DFT results

wurtzite AlN alloyed with Y at 16.7% of cation sites, where Y-containing and Y-free basal cation planes alternate, stress-free, Al40Y8N48 cell / PBEsol / κ_⊥ (static, perpendicular to c, fixed strain) 9.87 / ε_∥(0) for E ∥ c at fixed strain 11.06
wurtzite AlN with Mg on 8.33% of the cation sites and Hf on 8.33% of the cation sites, (0001) film at -2% biaxial strain, one quasi-random Al40Mg4Hf4N48 cell / r2SCAN (remark: not checked against measurements) / κ_⊥ (static, perpendicular to c, fixed strain) 8.09 / ε_∥(0) for E ∥ c at fixed strain 10.23
wurtzite AlN with Mg on 16.7% of the cation sites and Si on 16.7% of the cation sites, (0001) film at +2% biaxial strain, one quasi-random Al32Mg8Si8N48 cell / LDA (remark: not checked against measurements) / κ_⊥ (static, perpendicular to c, fixed strain) 8.84 / ε_∥(0) for E ∥ c at fixed strain 10.23
wurtzite ZnO containing 33.3 at.% magnesium relative to total cations, (0001) film at +3% biaxial strain, one quasi-random Zn32Mg16O48 cell / LDA (remark: not checked against measurements) / κ_⊥ (static, perpendicular to c, fixed strain) 7.97 / ε_∥(0) for E ∥ c at fixed strain 9.81
wurtzite AlN with Be on 2.08% of the cation sites and O on 2.08% of the anion sites, stress-free, one quasi-random Al47BeN47O cell / HSE06 / κ_⊥ (static, perpendicular to c, fixed strain) 7.73 / ε_∥(0) for E ∥ c at fixed strain 9.12
wurtzite Al0.75Sc0.25N with Y on 4.17% of the cation sites, stress-free, one quasi-random Al34Sc12Y2N48 cell / HSE06 / κ_⊥ (static, perpendicular to c, fixed strain) 9.21 / ε_∥(0) for E ∥ c at fixed strain 12.37
Si-substituted wurtzite AlN (cation-site fraction 6.25%) with compensating cation vacancies (cation-site fraction 2.08%), (0001) film at +2% biaxial strain, one quasi-random Al44Si3N48 cell / r2SCAN+rVV10 (remark: not checked against measurements) / κ_⊥ (static, perpendicular to c, fixed strain) 8.28 / ε_∥(0) for E ∥ c at fixed strain 9.73
wurtzite ZnO containing 8.33 at.% beryllium relative to total cations, (0001) film at -3% biaxial strain, one quasi-random Zn44Be4O48 cell / r2SCAN+rVV10 (remark: not checked against measurements) / κ_⊥ (static, perpendicular to c, fixed strain) 8.24 / ε_∥(0) for E ∥ c at fixed strain 8.87
calcium- and titanium-codoped wurtzite GaN, with 16.7% and 16.7% of cation sites occupied, respectively, (0001) film at -2% biaxial strain, one quasi-random Ga32Ca8Ti8N48 cell / LDA (remark: not checked against measurements) / κ_⊥ (static, perpendicular to c, fixed strain) 11.69 / ε_∥(0) for E ∥ c at fixed strain 13.62
wurtzite GaN containing 4.17 at.% erbium relative to total cations, stress-free, one quasi-random Ga46Er2N48 cell / LDA (remark: not checked against measurements) / κ_⊥ (static, perpendicular to c, fixed strain) 9.94 / ε_∥(0) for E ∥ c at fixed strain 11.03
La-substituted wurtzite ZnO (cation-site fraction 4.17%) with compensating cation vacancies (cation-site fraction 2.08%), stress-free, one quasi-random Zn45La2O48 cell / HSE06 (remark: not checked against measurements) / κ_⊥ (static, perpendicular to c, fixed strain) 9.38 / ε_∥(0) for E ∥ c at fixed strain 10.06
wurtzite Al0.83Sc0.17N containing 8.33 at.% gadolinium relative to total cations, stress-free, one quasi-random Al36Sc8Gd4N48 cell / r2SCAN+rVV10 / κ_⊥ (static, perpendicular to c, fixed strain) 9.39 / ε_∥(0) for E ∥ c at fixed strain 12.19
wurtzite ZnO containing 50 at.% magnesium relative to total cations, (0001) film at +1% biaxial strain, one quasi-random Zn24Mg24O48 cell / PBEsol (remark: not checked against measurements) / κ_⊥ (static, perpendicular to c, fixed strain) 7.41 / ε_∥(0) for E ∥ c at fixed strain 8.80
calcium- and titanium-codoped wurtzite AlN, with 8.33% and 8.33% of cation sites occupied, respectively, (0001) film at +3% biaxial strain, one quasi-random Al40Ca4Ti4N48 cell / PBEsol (remark: not checked against measurements) / κ_⊥ (static, perpendicular to c, fixed strain) 10.24 / ε_∥(0) for E ∥ c at fixed strain 13.41
La-substituted wurtzite Zn0.67Mg0.33O (cation-site fraction 12.5%) with compensating cation vacancies (cation-site fraction 6.25%), stress-free, one quasi-random Zn23Mg16La6O48 cell / PBEsol (remark: not checked against measurements) / κ_⊥ (static, perpendicular to c, fixed strain) 10.66 / ε_∥(0) for E ∥ c at fixed strain 12.91
wurtzite Ga0.75Sc0.25N with Al on 16.7% of the cation sites, stress-free, one quasi-random Ga28Sc12Al8N48 cell / LDA (remark: not checked against measurements) / κ_⊥ (static, perpendicular to c, fixed strain) 10.38 / ε_∥(0) for E ∥ c at fixed strain 12.77